Computed values

r²SCAN+U run on CsMnInF₆ (Imma, orthorhombic) finished: distance to the next valence band of its spin = 0.37 eV
r²SCAN run on Cu2Au3Al2 (C2/m) finished: nearest neighbours (Cu–Al) = 2.57 Å, nearest neighbours (Au–Al) = 2.61 Å
r²SCAN run on CoPd₂Pt₉ (P4/mmm, tetragonal) finished: sizes of spin moments (with spin-orbit coupling, Co) = 2.32 μB
r²SCAN run on Rh₃IrZn₂ (P4/mmm, tetragonal) finished: mean Bader basin volume (Rh) = 15.0 Å³, mean Bader basin volume (Ir) = 15.0 Å³, mean Bader basin volume (Zn) = 10.7 Å³